When the band of the bend of NH bonded to two Si (mixed with the antisymmetric Si-N stretch of NH bonded to two Si; the higher in wavenumber of 2 such; one mode per cell) at the reacting site before the step N-H* + Hf(NMe2)4 → N-Hf(NMe2)3* + HNMe2 on a-Si₃N₄ surface model with NH₂ and NH terminations (areal densities of 4.3 and 4.3 nm⁻², respectively) (1.2 nm² cell) is calculated with r2SCAN+rVV10 (remark: such values missed their lab check in r2SCAN+rVV10; one small patch, and a learned potential made the glass), the harmonic vibrational frequency is 1122 cm^-1 and the harmonic freq. (deuterated, H → D) is 991 cm^-1.
When the Heᵢ defect in cubic Pd in Fm3̄m, #225 (most stable site, He next to 6 Pd) is calculated with r2SCAN meta-GGA (remark: run without spin, though r2SCAN would give the crystal moments), the He LVM energy (lowest of 3 modes, fixed host) is 57 meV, the energy quantum of the second-highest of the three localised helium vibrations with the host held fixed is 57 meV and the energy of the highest of the three local vibrational modes of He in a frozen host lattice is 57 meV.
When a Zr atom (bonded to 4 N, and to Si of the surface) of intact adsorbed Zr(NMe2)4 on pristine (001) facet of C54-type TiSi₂ (coverage 0.64 per nm²) is calculated with PBEsol ΔSCF on r2SCAN+rVV10 geometries (remark: its lab check passed, but had no case like this; the thin slab distorts; the surface is metastable, as it has a lower form; its calibration, in a metal, may not carry over; a bond of the surface opens; less sure for a transition metal in a compound), the binding energy of the Zr 3d5/2 photoemission line (zero at the Fermi level, calibrated using one measured line) is 180.29 eV.
When the reaction Zn-O-H* + InMe3 → Zn-O-InMe2* + CH4 (next cycle's ligand exchange; following O-H* + ZnMe2 → O-ZnMe* + CH4 and then O-ZnMe* + H2O → O-Zn(OH)* + CH4; the grafted Zn is bonded to one O and one OH of the surface) on α-cristobalite SiO₂(101) slab with 4.9 single Si–OH groups per square nanometer of surface (1.63 nm² cell) is calculated with RPBE//r2SCAN+rVV10 (remark: not checked against measurements), the reactant adsorption energy (negative if bound) is -0.18 eV.
When the Cᵢ defect in AsGa (charge 0, Cs but nearly C2v symmetry, local vibrational mode: the 2nd highest of 2) is calculated with r2SCAN meta-GGA (remark: the ground state's spin is unsure), the change in harmonic wavenumber when the defect's carbon-12 atom is replaced by carbon-13 is -25.8 cm^-1.
When reacted XeF2 (split into Xe (with no bond to the surface), F (on Ge and Si) and F (on Si)) on Si0.5Ge0.5(100)-(2×1), with one Cl on each dimer atom (coverage 0.82 per nm²) is calculated with r2SCAN on r2SCAN+rVV10 geometries (remark: one random arrangement of the alloy; other products may be lower), the ΔVL on adsorption with respect to the adsorbate-free substrate is 0.02 eV.
When the surface reaction SiH₂I₂_ad → SiH₂I_ad + I_ad on Si-terminated NiSi₂(111) in the presence of 8.7 coadsorbed Cl per nm² (1.15 nm² cell) is calculated with harmonic transition-state theory on rev-vdW-DF2 (remark: this method missed its lab check on clean surfaces' barriers; the barrier may be too high, as the path starts above the reactants' lowest state; the surface itself rearranges; the layer rearranges into a higher form than its reference, and a lower one may exist), the base-10 logarithm of the reaction probability per incident gas molecule at 300 °C, if not blocked by the layer is -23.6.
We ran HSE06 ΔSCF on r2SCAN geometries on an O atom (neighbours Zn at 1.92 Å (which has 4 O), In at 2.04 Å (4 O), In at 2.04 Å (5 O); 2.53 Å from the defect) at interstitial H (charge -1; as H on metal; nearest metals In at 1.9 Å, In at 2.0 Å, In at 2.9 Å, Zn at 3.1 Å and Zn at 3.4 Å) in amorphous In-Zn oxide (In:Zn = 5:1) (remark: not checked against measurements; a learned potential made the glass; usually not the lowest form at this charge; without the cell's charged background, about 0.2 eV higher per unit of positive charge) and found that its oxygen 1s core-level binding energy minus its mean value in the film without defects is -0.53 eV.
When a capacitor stack at 0 V (film: wurtzite Zn₀.₆₇Mg₀.₃₃O (0001), both electrodes: B-terminated ZrB₂ (0001)) (8 cation planes thick, ordered alloy with zigzag chains of the rarer cation, AlB2-type ZrB2 strained to fit the film, abrupt single-domain model, planes counted from the interface that the polarization points away from) is calculated with r2SCAN+rVV10 (remark: not checked against measurements), the layer-resolved out-of-plane cation–anion polar shift (cation layer 7) is 0.65 Å and the layer-resolved out-of-plane cation–anion polar shift (cation layer 8) is 0.69 Å.
When the reaction H2O* → OH* + H* on Mo(321) precovered with 3.0 (CH3)3CN per nm² (1.67 nm² cell) is calculated with harmonic transition-state theory on optB88-vdW//rev-vdW-DF2 (remark: the same calculation in rev-vdW-DF2 missed its lab check on clean surfaces' barriers; the layer rearranges into a lower form than its reference; the layer has a lower arrangement that the search missed; counts from the reactant's rearranged layer; the top may be too high, as its layer is in a higher form than the reactant's; the search may have missed a lower arrangement of the layer), the log10 k_fwd (s⁻¹) at 200 °C is 10.0, the log10 k_fwd (s⁻¹) at 300 °C is 10.5 and the log10 k_fwd (s⁻¹) at 400 °C is 10.8.
When substitutional hydrogen on an oxygen site, H_O, in amorphous indium tungsten zinc oxide (In:W:Zn = 3:1:2) (charge 0, with H bonded to Zn at 1.70 Å, In at 1.89 Å, and 2.64 Å from the nearest O) is calculated with r2SCAN meta-GGA (remark: a learned potential made the glass), the net charge on H by Bader partitioning is -0.45 e.
When the Mg_Si defect in 4H-CSi (4H polytype, charge 0, C3v symmetry, local vibrational mode: the highest of 3, mostly of atoms other than the defect's Mg, in a phonon gap) is calculated with HSE06 at r2SCAN's lattice (remark: its lab check passed, but had no case like this), the harmonic frequency calculated in the 96-atom host supercell with one k-point is 698 cm^-1.